Simulation summary

| Formula | Symmetry | Theory | Result |
|---|---|---|---|
| Sn₂S₃Te | Pm | optPBE-vdW | electronic density of states near the Fermi level (within about 0.2 eV) 0.215 states/eV per atom |
| BaSrLuAsO6 | F-43m | DFT-PBEsol | orientationally averaged electronic relative permittivity εr,∞ 4.428; isotropically averaged refractive index n(λ → ∞) 2.104; birefringence n∥ − n⊥ relative to the optic axis 0.000 |